{"compound": "the reaction AlH(CH3)2Cl* → AlH(CH3)2* + Cl* on Al/Cu-terminated η2-CuAl(001) (axes b < c < a)", "method": "rev-vdW-DF2", "remark": "this method puts whole depositions too far uphill", "Δ_rE for separately adsorbed species [eV]": -0.04}
{"compound": "hydroxylated α-Al2O3(0001), with 15.3 bridging OH per nm²", "system": "reaction O-WF5* + H2O → O-WF4(OH)* + HF (co-reactant's ligand exchange; following O-H* + WF6 → O-WF5* + HF; the grafted W is bonded to one O of the surface), 1.37 nm² cell", "method": "RPBE//r2SCAN+rVV10", "remark": "not checked against measurements; other bonds change too", "energy of reaction ΔE_r (reactants and products both separated) [eV]": 0.30, "pre-desorption reaction energy E_rxn (vs. separated reactants) [eV]": -0.13, "volatile by-product desorption energy [eV]": 0.43}